{"formula": "monoclinic Fe-Co compound Fe5Co2", "sg": "C2/m, monoclinic", "xc": "LDA", "net moment [μB/atom]": 2.24}